Simulation summary

compound & system & method & remark & result \\
\hline
pristine Ru(0001) & reaction [C2H3O2]* + Hf(OtBu)4 → OtBu* + [C2H3O2]Hf(OtBu)3* (Hf(OtBu)4 = tetrakis(tert-butoxo)hafnium) at a full inhibitor layer of acetic acid (bound by AcOH → C2H3O2* + ½ H2; 7.6 per nm²), in-plane cell area 1.57 nm², pressure of the gas 10 Pa & transition-state theory on rev-vdW-DF2//r2SCAN+rVV10 & not checked against measurements; a surface atom is drawn up, over an unknown barrier; from a constrained structure, not a true saddle; its electronic state is in doubt; with estimated vibrations & lg(k/s⁻¹) for the reaction starting from the adsorbed state, 250 °C -56.4 \\
NiSi (MnP-type), (110) twin boundary, Sb on Si site & 1 solute atom per 0.68 nm² & RPBE & not checked against measurements; the fracture surfaces are metastable & ΔW_sep per solute atom (Rice-Wang), as-cleaved solute site, negative for embrittlement -0.93 eV \\